[PBEsol] CrNi4 (I4/m), with the lattice vectors of MoNi4: N(E) within ~0.2 eV of EF = 1.401 states/eV per atom